Simulation summary

We ran hybrid DFT (HSE06) on CsCu2AuS2 (space group C2/m) and found that its calculated lowest direct bandgap is 2.86 eV.